DFT results

1. monoclinic MgPd₂ (No. 12): r2SCAN plasma energy ħω_p 5.01 eV, root mean square (RMS) electron velocity on the Fermi surface 6.99 ×10⁵ m/s, bulk resistivity × electron mean free path 14.4 ×10⁻¹⁶ Ω m², minimum unscreened plasma frequency 4.76 eV, largest principal plasma frequency 5.27 eV, resistivity scaling figure of merit ρλ for the best axis 13.1 ×10⁻¹⁶ Ω m²
2. Mg8Au2Ga (C2/m): r2SCAN imaginary part of the interband dielectric function at 0.5 eV 82, imaginary part of the interband dielectric function at 0.75 eV 54, imaginary part of the interband dielectric function at 1 eV 35, imaginary part of the interband dielectric function at 1.25 eV 37, imaginary part of the interband dielectric function at 1.5 eV 40, imaginary part of the interband dielectric function at 2 eV 20